* RbTmBeS3 (Cmcm): r²SCAN shifted to the HSE06 gap (remark: 4f levels left out) optical absorption edge at 1 μm⁻¹ (direct transitions only) 3.72 eV, calculated optical absorption onset relative to E$_g$ 0.11 eV, optical absorption edge at 10 μm⁻¹ (direct transitions only) 4.39 eV, direct-transition absorption coefficient α(589 nm) 0.00 per μm, η$_{max}$ of an ideal 0.5 μm thick solar cell (direct transitions only) 0.5 %
* Ba$_3$Gd(BO$_3$)$_3$ (R$\bar{3}$, #148): r²SCAN shifted to the HSE06 gap optical absorption edge at 1 μm⁻¹ (direct transitions only) 6.55 eV, calculated optical absorption onset relative to E$_g$ 0.24 eV, optical absorption edge at 10 μm⁻¹ (direct transitions only) 7.69 eV, direct-transition absorption coefficient α(589 nm) 0.00 per μm, η$_{max}$ of an ideal 0.5 μm thick solar cell (direct transitions only) 0.0 %
* europium(II) borohydride (Fdd2, #43): r²SCAN shifted to the HSE06 gap optical absorption edge at 1 μm⁻¹ (direct transitions only) 3.05 eV, calculated optical absorption onset relative to E$_g$ 0.13 eV, optical absorption edge at 10 μm⁻¹ (direct transitions only) 3.49 eV, direct-transition absorption coefficient α(589 nm) 0.00 per μm, η$_{max}$ of an ideal 0.5 μm thick solar cell (direct transitions only) 3.8 %
* RbWO(P$_2$O$_7$) (P2$_1$/c, #14): r²SCAN+U shifted to the HSE06 gap optical absorption edge at 1 μm⁻¹ (direct transitions only) 5.09 eV, calculated optical absorption onset relative to E$_g$ 2.26 eV, optical absorption edge at 10 μm⁻¹ (direct transitions only) 5.34 eV, direct-transition absorption coefficient α(589 nm) 0.00 per μm, η$_{max}$ of an ideal 0.5 μm thick solar cell (direct transitions only) 1.3 %
* Cs$_2$LiGaCl$_6$ (P$\bar{3}$m1, #164): r²SCAN+rVV10 shifted to the HSE06 gap optical absorption edge at 1 μm⁻¹ (direct transitions only) 5.21 eV, calculated optical absorption onset relative to E$_g$ 0.30 eV, optical absorption edge at 10 μm⁻¹ (direct transitions only) 5.63 eV, direct-transition absorption coefficient α(589 nm) 0.00 per μm, η$_{max}$ of an ideal 0.5 μm thick solar cell (direct transitions only) 0.0 %
* Rb10Se4S (I4/m): r²SCAN+rVV10 shifted to the HSE06 gap optical absorption edge at 1 μm⁻¹ (direct transitions only) 3.11 eV, calculated optical absorption onset relative to E$_g$ 0.35 eV, optical absorption edge at 10 μm⁻¹ (direct transitions only) 3.68 eV, direct-transition absorption coefficient α(589 nm) 0.00 per μm, η$_{max}$ of an ideal 0.5 μm thick solar cell (direct transitions only) 3.1 %
* PbMgGe$_2$Cl$_8$ (P$\bar{1}$, #2): r²SCAN shifted to the HSE06 gap with spin–orbit coupling optical absorption edge at 1 μm⁻¹ (direct transitions only) 3.88 eV, calculated optical absorption onset relative to E$_g$ 0.15 eV, optical absorption edge at 10 μm⁻¹ (direct transitions only) 4.02 eV, direct-transition absorption coefficient α(589 nm) 0.00 per μm, η$_{max}$ of an ideal 0.5 μm thick solar cell (direct transitions only) 0.1 %
* Li$_2$BiPaO$_6$ (R$\bar{3}$, #148): r²SCAN shifted to the HSE06 gap optical absorption edge at 1 μm⁻¹ (direct transitions only) 3.67 eV, calculated optical absorption onset relative to E$_g$ 0.40 eV, optical absorption edge at 10 μm⁻¹ (direct transitions only) 3.77 eV, direct-transition absorption coefficient α(589 nm) 0.00 per μm, η$_{max}$ of an ideal 0.5 μm thick solar cell (direct transitions only) 0.5 %
* LiBeF3 (C2/c): r²SCAN shifted to the HSE06 gap optical absorption edge at 1 μm⁻¹ (direct transitions only) 10.82 eV, calculated optical absorption onset relative to E$_g$ 0.11 eV, optical absorption edge at 10 μm⁻¹ (direct transitions only) 11.46 eV, direct-transition absorption coefficient α(589 nm) 0.00 per μm, η$_{max}$ of an ideal 0.5 μm thick solar cell (direct transitions only) 0.0 %
* Cs$_5$Br$_4$Cl (Immm, #71): r²SCAN+rVV10 shifted to the HSE06 gap optical absorption edge at 1 μm⁻¹ (direct transitions only) 5.65 eV, calculated optical absorption onset relative to E$_g$ 0.05 eV, optical absorption edge at 10 μm⁻¹ (direct transitions only) 6.17 eV, direct-transition absorption coefficient α(589 nm) 0.00 per μm, η$_{max}$ of an ideal 0.5 μm thick solar cell (direct transitions only) 0.0 %
* Ba$_2$V$_4$Te$_3$O$_{18}$ (C2/c, #15): r²SCAN shifted to the HSE06 gap optical absorption edge at 1 μm⁻¹ (direct transitions only) 4.25 eV, calculated optical absorption onset relative to E$_g$ 0.05 eV, optical absorption edge at 10 μm⁻¹ (direct transitions only) 4.33 eV, direct-transition absorption coefficient α(589 nm) 0.00 per μm, η$_{max}$ of an ideal 0.5 μm thick solar cell (direct transitions only) 0.0 %
* (NH$_4$)$_2$Co[B$_6$O$_7$(OH)$_6$]$_2$·4H$_2$O (P$\bar{1}$, #2): r²SCAN+U+rVV10 shifted to the HSE06 gap optical absorption edge at 1 μm⁻¹ (direct transitions only) 6.15 eV, calculated optical absorption onset relative to E$_g$ 1.01 eV, optical absorption edge at 10 μm⁻¹ (direct transitions only) 8.67 eV, direct-transition absorption coefficient α(589 nm) 0.00 per μm, η$_{max}$ of an ideal 0.5 μm thick solar cell (direct transitions only) 0.0 %
* βII-lithium manganese silicate: r²SCAN+U shifted to the HSE06 gap optical absorption edge at 1 μm⁻¹ (direct transitions only) 5.25 eV, calculated optical absorption onset relative to E$_g$ 0.34 eV, optical absorption edge at 10 μm⁻¹ (direct transitions only) 6.50 eV, direct-transition absorption coefficient α(589 nm) 0.00 per μm, η$_{max}$ of an ideal 0.5 μm thick solar cell (direct transitions only) 0.0 %
* NaCrCl4 (C2/c): r²SCAN+U+rVV10 shifted to the HSE06 gap optical absorption edge at 1 μm⁻¹ (direct transitions only) 3.85 eV, calculated optical absorption onset relative to E$_g$ 0.17 eV, optical absorption edge at 10 μm⁻¹ (direct transitions only) 4.25 eV, direct-transition absorption coefficient α(589 nm) 0.00 per μm, η$_{max}$ of an ideal 0.5 μm thick solar cell (direct transitions only) 0.2 %
* BaGaB4O8(OH)·H2O (C2/c): r²SCAN shifted to the HSE06 gap optical absorption edge at 1 μm⁻¹ (direct transitions only) 7.44 eV, calculated optical absorption onset relative to E$_g$ 0.41 eV, optical absorption edge at 10 μm⁻¹ (direct transitions only) 8.28 eV, direct-transition absorption coefficient α(589 nm) 0.00 per μm, η$_{max}$ of an ideal 0.5 μm thick solar cell (direct transitions only) 0.0 %
* C$_{11}$H$_{17}$NO$_6$ (P2$_1$, #4): r²SCAN+rVV10 shifted to the HSE06 gap optical absorption edge at 1 μm⁻¹ (direct transitions only) 6.50 eV, calculated optical absorption onset relative to E$_g$ 0.05 eV, optical absorption edge at 10 μm⁻¹ (direct transitions only) 7.27 eV, direct-transition absorption coefficient α(589 nm) 0.00 per μm, η$_{max}$ of an ideal 0.5 μm thick solar cell (direct transitions only) 0.0 %
* SrMnF$_5$ (C2/c, #15): r²SCAN+U shifted to the HSE06 gap optical absorption edge at 1 μm⁻¹ (direct transitions only) 4.13 eV, calculated optical absorption onset relative to E$_g$ 0.13 eV, optical absorption edge at 10 μm⁻¹ (direct transitions only) 6.69 eV, direct-transition absorption coefficient α(589 nm) 0.00 per μm, η$_{max}$ of an ideal 0.5 μm thick solar cell (direct transitions only) 0.0 %
* C$_{22}$H$_{18}$Ag$_4$N$_4$O$_8$ (P$\bar{1}$, #2): r²SCAN+rVV10 shifted to the HSE06 gap optical absorption edge at 1 μm⁻¹ (direct transitions only) 3.11 eV, calculated optical absorption onset relative to E$_g$ 0.04 eV, optical absorption edge at 10 μm⁻¹ (direct transitions only) 3.95 eV, direct-transition absorption coefficient α(589 nm) 0.00 per μm, η$_{max}$ of an ideal 0.5 μm thick solar cell (direct transitions only) 3.2 %
* Gd(SH)$_2$Cl (P2$_1$/m, #11): r²SCAN+rVV10 shifted to the HSE06 gap optical absorption edge at 1 μm⁻¹ (direct transitions only) 3.50 eV, calculated optical absorption onset relative to E$_g$ 0.16 eV, optical absorption edge at 10 μm⁻¹ (direct transitions only) 4.72 eV, direct-transition absorption coefficient α(589 nm) 0.00 per μm, η$_{max}$ of an ideal 0.5 μm thick solar cell (direct transitions only) 1.3 %
* Fr$_3$KF$_4$ (Cmmm, #65): r²SCAN shifted to the HSE06 gap with spin–orbit coupling optical absorption edge at 1 μm⁻¹ (direct transitions only) 6.31 eV, calculated optical absorption onset relative to E$_g$ 0.39 eV, optical absorption edge at 10 μm⁻¹ (direct transitions only) 7.62 eV, direct-transition absorption coefficient α(589 nm) 0.00 per μm, η$_{max}$ of an ideal 0.5 μm thick solar cell (direct transitions only) 0.0 %
* ytterbium selenite fluoride (P2$_1$/c, #14): r²SCAN shifted to the HSE06 gap optical absorption edge at 1 μm⁻¹ (direct transitions only) 4.02 eV, calculated optical absorption onset relative to E$_g$ 0.04 eV, optical absorption edge at 10 μm⁻¹ (direct transitions only) 4.14 eV, direct-transition absorption coefficient α(589 nm) 0.00 per μm, η$_{max}$ of an ideal 0.5 μm thick solar cell (direct transitions only) 0.0 %
* Na$_4$NiSeO$_6$ (C2, #5): r²SCAN+U shifted to the HSE06 gap optical absorption edge at 1 μm⁻¹ (direct transitions only) 4.10 eV, calculated optical absorption onset relative to E$_g$ 0.77 eV, optical absorption edge at 10 μm⁻¹ (direct transitions only) 4.84 eV, direct-transition absorption coefficient α(589 nm) 0.00 per μm, η$_{max}$ of an ideal 0.5 μm thick solar cell (direct transitions only) 0.3 %
* CaCO$_3$·H$_2$O (P3$_1$, #144): r²SCAN+rVV10 shifted to the HSE06 gap optical absorption edge at 1 μm⁻¹ (direct transitions only) 7.77 eV, calculated optical absorption onset relative to E$_g$ 0.35 eV, optical absorption edge at 10 μm⁻¹ (direct transitions only) 8.73 eV, direct-transition absorption coefficient α(589 nm) 0.00 per μm, η$_{max}$ of an ideal 0.5 μm thick solar cell (direct transitions only) 0.0 %
* C24H26Cd2N4O10 (P-1): r²SCAN+rVV10 shifted to the HSE06 gap optical absorption edge at 1 μm⁻¹ (direct transitions only) 4.60 eV, calculated optical absorption onset relative to E$_g$ 0.03 eV, optical absorption edge at 10 μm⁻¹ (direct transitions only) 4.68 eV, direct-transition absorption coefficient α(589 nm) 0.00 per μm, η$_{max}$ of an ideal 0.5 μm thick solar cell (direct transitions only) 0.0 %
* BaBi$_2$F$_{12}$ (P1, #1): r²SCAN+rVV10 shifted to the HSE06 gap optical absorption edge at 1 μm⁻¹ (direct transitions only) 4.77 eV, calculated optical absorption onset relative to E$_g$ 0.15 eV, optical absorption edge at 10 μm⁻¹ (direct transitions only) 5.10 eV, direct-transition absorption coefficient α(589 nm) 0.00 per μm, η$_{max}$ of an ideal 0.5 μm thick solar cell (direct transitions only) 0.0 %
* MgAlF$_5$ (Immm, #71): r²SCAN shifted to the HSE06 gap optical absorption edge at 1 μm⁻¹ (direct transitions only) 9.85 eV, calculated optical absorption onset relative to E$_g$ 0.50 eV, optical absorption edge at 10 μm⁻¹ (direct transitions only) 10.49 eV, direct-transition absorption coefficient α(589 nm) 0.00 per μm, η$_{max}$ of an ideal 0.5 μm thick solar cell (direct transitions only) 0.0 %
* Bi$_5$O$_7$F (P$\bar{1}$, #2): r²SCAN+rVV10 shifted to the HSE06 gap optical absorption edge at 1 μm⁻¹ (direct transitions only) 3.96 eV, calculated optical absorption onset relative to E$_g$ 0.28 eV, optical absorption edge at 10 μm⁻¹ (direct transitions only) 4.15 eV, direct-transition absorption coefficient α(589 nm) 0.00 per μm, η$_{max}$ of an ideal 0.5 μm thick solar cell (direct transitions only) 0.1 %
* C$_{12}$H$_8$F$_2$N$_2$ (P2$_1$/c, #14): r²SCAN+rVV10 shifted to the HSE06 gap optical absorption edge at 1 μm⁻¹ (direct transitions only) 3.31 eV, calculated optical absorption onset relative to E$_g$ 0.21 eV, optical absorption edge at 10 μm⁻¹ (direct transitions only) 3.41 eV, direct-transition absorption coefficient α(589 nm) 0.00 per μm, η$_{max}$ of an ideal 0.5 μm thick solar cell (direct transitions only) 2.3 %
* C$_{13}$H$_9$Cu$_2$N$_3$O$_4$ (Pc, #7): r²SCAN+rVV10 shifted to the HSE06 gap optical absorption edge at 1 μm⁻¹ (direct transitions only) 3.01 eV, calculated optical absorption onset relative to E$_g$ 0.14 eV, optical absorption edge at 10 μm⁻¹ (direct transitions only) 3.33 eV, direct-transition absorption coefficient α(589 nm) 0.00 per μm, η$_{max}$ of an ideal 0.5 μm thick solar cell (direct transitions only) 4.7 %
* RbGeIO$_6$ (P312, #149): r²SCAN shifted to the HSE06 gap optical absorption edge at 1 μm⁻¹ (direct transitions only) 5.20 eV, calculated optical absorption onset relative to E$_g$ 0.58 eV, optical absorption edge at 10 μm⁻¹ (direct transitions only) 5.47 eV, direct-transition absorption coefficient α(589 nm) 0.00 per μm, η$_{max}$ of an ideal 0.5 μm thick solar cell (direct transitions only) 0.0 %
* CsInPu$_2$Cl$_8$ (P2/m, #10): r²SCAN+rVV10 shifted to the HSE06 gap optical absorption edge at 1 μm⁻¹ (direct transitions only) 3.89 eV, calculated optical absorption onset relative to E$_g$ 0.47 eV, optical absorption edge at 10 μm⁻¹ (direct transitions only) 4.97 eV, direct-transition absorption coefficient α(589 nm) 0.00 per μm, η$_{max}$ of an ideal 0.5 μm thick solar cell (direct transitions only) 0.2 %
* K$_2$Cd(SeO$_3$)$_2$ (R$\bar{3}$m, #166): r²SCAN shifted to the HSE06 gap optical absorption edge at 1 μm⁻¹ (direct transitions only) 5.68 eV, calculated optical absorption onset relative to E$_g$ 0.21 eV, optical absorption edge at 10 μm⁻¹ (direct transitions only) 5.80 eV, direct-transition absorption coefficient α(589 nm) 0.00 per μm, η$_{max}$ of an ideal 0.5 μm thick solar cell (direct transitions only) 0.0 %